TiPtGe2 (Pmc21) by r2SCAN -> formation energy -0.48 eV per atom
Sc2FeAg (P4/mmm) by r2SCAN -> formation energy -0.13 eV per atom
hexagonal La6Pt4CuAuIn6 (#189) by HSE06 -> formation energy -0.99 eV per atom
tetragonal Mg-In-Ga compound Mg2In9Ga (#123) by HSE06 -> formation energy -0.02 eV per atom
orthorhombic Pb4SeTe3 (#65) by PBEsol -> formation energy -0.41 eV per atom
rhombohedral strontium chromium fluoride SrCrF6 (#166) by PBEsol -> formation energy -3.05 eV per atom
orthorhombic lithium scandium indium telluride Li2ScInTe4 (#43) by r2SCAN -> formation energy -0.99 eV per atom
orthorhombic Ba-Pd-Ga compound Ba3Pd2Ga2 (#71) by HSE06 (remark: doubtful: it includes the strain energy of another functional's geometry) -> formation energy -0.60 eV per atom
orthorhombic InGaSSe (#31) by LDA (remark: doubtful: it includes the strain energy of another functional's geometry) -> formation energy -0.54 eV per atom
Hf3NiGe2 (Pnma) by HSE06 (remark: doubtful: it includes the strain energy of another functional's geometry) -> formation energy -0.73 eV per atom
orthorhombic zirconium titanium iron hydride ZrTi3Fe4H4 (#42) by SOGGA11 -> formation energy -0.30 eV per atom
CoCuInBi (Pmc21) by LDA (remark: doubtful: it includes the strain energy of another functional's geometry) -> formation energy 0.16 eV per atom